Formula; Space group; System; Theory; Remark; Result
a-Ga-Zn-O (cation ratio Ga:Zn = 5:1); -; "Ga atom (bonded to 4 O; 2.46 Å from the defect) at an O vacancy with two H 2.7 and 4.2 Å away (charge +2; as one H on metal and a hydroxyl; the missing O was bonded to 3 Ga; the metals nearest to the vacant site are Ga at 2.0 Å, Ga at 2.1 Å, Ga at 2.4 Å, Ga at 2.8 Å and Ga at 3.4 Å)"; r2SCAN; "such values missed their lab check; a learned potential made the glass; the sign means little, as η is near 1"; "nuclear quadrupole coupling constant C_Q of ⁷¹Ga -17.0 MHz; electric field gradient asymmetry parameter 0.97"
Ge; Fd-3m; Fe on Ge's site at the 30° Shockley partial, Burgers vector 1/6⟨112⟩, line along ⟨110⟩, glide plane (111), core structure: glide set, with its core atoms paired along the line, one defect per 16.1 Å of line; HSE06 on r2SCAN geometries; "the same calculation in r2SCAN missed its lab check in Si; an electronic state is unsure"; "binding energy to the dislocation (positive = attractive) at a Fermi level 0.11 eV above the VBM 0.76 eV; binding energy to the dislocation (positive = attractive) at a Fermi level 0.61 eV above the VBM 0.65 eV"